Task: estimate the B3LYP-D4/C-PCM with no outer waters result for [Hf(C₂H₄NO₂)(OH)₄]⁻ in aqueous solution (distorted octahedral, singlet, ligand bound by 1 amine N and 1 carboxyl O; ligand, in any protonation state: glycinate).
Answer: bond length from Hf to the ligand's carboxyl O 2.223 Å, bond length from Hf to the ligand's amine N 2.428 Å, shortest bond length from Hf to hydroxide 2.039 Å and longest bond length from Hf to hydroxide 2.065 Å